Computed values

## Fe2Pd3Ni, (100) film, about 12 Å thick ({112} on the underlying tetragonal axes), with Co for the outermost Fe
BLYP results
density of electronic states g(E) within roughly 0.2 eV on either side of the Fermi level: 1.175 states/eV per atom
near-E_F spin polarization: -74.81 %
largest single-site spin moment (m_max): 3.013 μB

## Zr6MoRh [I4/mmm], (100) surface, 9.3 Å film
hybrid DFT (HSE06) results
density of electronic states g(E) within roughly 0.2 eV on either side of the Fermi level: 0.861 states/eV per atom

## orthorhombic MnCoGe(001) surface, film 3.5 angstroms in thickness
DFT (r2SCAN) results
density of electronic states g(E) within roughly 0.2 eV on either side of the Fermi level: 0.488 states/eV per atom
near-E_F spin polarization: -8.28 %
largest single-site spin moment (m_max): 3.925 μB

## TaV2Mn3 [P4/mmm], (101) surface, 8.3 Å film
DFT (PBEsol) results
density of electronic states g(E) within roughly 0.2 eV on either side of the Fermi level: 0.942 states/eV per atom

## rock-salt NpSe(110) surface, film 8.0 angstroms in thickness
DFT (r2SCAN) results
density of electronic states g(E) within roughly 0.2 eV on either side of the Fermi level: 0.669 states/eV per atom
near-E_F spin polarization: 56.46 %
largest single-site spin moment (m_max): 4.259 μB

## cubic Ca6 Mg2 O1(111) surface [Fm-3m], film 17.5 angstroms in thickness
hybrid DFT (HSE06) results
density of electronic states g(E) within roughly 0.2 eV on either side of the Fermi level: 0.661 states/eV per atom

## Ta3Au [P4/mmm], (110) surface, 4.8 Å film
DFT (PBEsol) results
density of electronic states g(E) within roughly 0.2 eV on either side of the Fermi level: 0.984 states/eV per atom

## hexagonal Ag2 S6 Te1 V3(10-10) surface [P-62m], film 9.4 angstroms in thickness
hybrid DFT (HSE06) results
density of electronic states g(E) within roughly 0.2 eV on either side of the Fermi level: 0.271 states/eV per atom

## tetragonal Cr4 Fe5 [I4/mmm]
mBEEF results
density of electronic states g(E) within roughly 0.2 eV on either side of the Fermi level: 0.654 states/eV per atom
near-E_F spin polarization: 17.31 %
largest single-site spin moment (m_max): 2.477 μB

## CaLa2Te3, (10-10) film, about 12 Å thick ({211} on the underlying cubic axes), with Y for the outermost La
hybrid DFT (HSE06) results
density of electronic states g(E) within roughly 0.2 eV on either side of the Fermi level: 0.614 states/eV per atom

## Al1 La1 Mg1 Ni1, (110)-oriented film, thickness t ≈ 8 Å (ordered-cell indices), In substitution at the outermost Al sites
DFT (r2SCAN) results
density of electronic states g(E) within roughly 0.2 eV on either side of the Fermi level: 0.761 states/eV per atom

## monoclinic Ba1 P2 Pd8(001) surface [C2/m], film 15.0 angstroms in thickness
hybrid DFT (HSE06) results
density of electronic states g(E) within roughly 0.2 eV on either side of the Fermi level: 0.265 states/eV per atom

## rhombohedral In1 Sc2 Se1(11-20) surface [R-3m], film 3.6 angstroms in thickness
DFT-LDA results
density of electronic states g(E) within roughly 0.2 eV on either side of the Fermi level: 1.193 states/eV per atom

## tetragonal Nb2 S1 [P4/nmm]
MVS results
density of electronic states g(E) within roughly 0.2 eV on either side of the Fermi level: 0.639 states/eV per atom

## trigonal Cu2 Li1 P2 Y1(10-10) surface [P-3m1], film 10.2 angstroms in thickness
BEEF-vdW results
density of electronic states g(E) within roughly 0.2 eV on either side of the Fermi level: 0.116 states/eV per atom

## AgCu5 [Amm2]
DFT (r2SCAN) results
density of electronic states g(E) within roughly 0.2 eV on either side of the Fermi level: 0.302 states/eV per atom

## CaNi2In2 [C2/m]
HSE12s results
density of electronic states g(E) within roughly 0.2 eV on either side of the Fermi level: 0.412 states/eV per atom

## tetragonal Ag2 La1 Sn2(100) surface [I4/mmm], film 9.0 angstroms in thickness
DFT (r2SCAN) results
remark: doubtful
density of electronic states g(E) within roughly 0.2 eV on either side of the Fermi level: 0.540 states/eV per atom

## cubic Au2 Sc1 Zn1(110) surface [Fm-3m], film 6.9 angstroms in thickness
hybrid DFT (HSE06) results
density of electronic states g(E) within roughly 0.2 eV on either side of the Fermi level: 0.367 states/eV per atom

## orthorhombic Al2 Cu1 Ni2 Ti1(010) surface [Amm2], film 8.5 angstroms in thickness
HISS results
density of electronic states g(E) within roughly 0.2 eV on either side of the Fermi level: 0.349 states/eV per atom

## Ti3Ir2NiIn2Al, (010) film, about 13 Å thick (on the ordered crystal's own axes), with Mg for the outermost In
DFT-LDA results
remark: doubtful: the average over energy may be far from the value at the Fermi level itself, and can even change the other way
density of electronic states g(E) within roughly 0.2 eV on either side of the Fermi level: 0.831 states/eV per atom

## rhombohedral Cr8 Ru5(10-11) surface [R-3m], film 11.8 angstroms in thickness
DFT (PBEsol) results
density of electronic states g(E) within roughly 0.2 eV on either side of the Fermi level: 1.180 states/eV per atom

## Hf6CuZn5 [Immm], (001) surface, 13.8 Å film
hybrid DFT (HSE06) results
density of electronic states g(E) within roughly 0.2 eV on either side of the Fermi level: 0.541 states/eV per atom

## Cu2VS4 [P-42m], sheet, 1 layer
rVV10 results
density of electronic states g(E) within roughly 0.2 eV on either side of the Fermi level: 0.981 states/eV per atom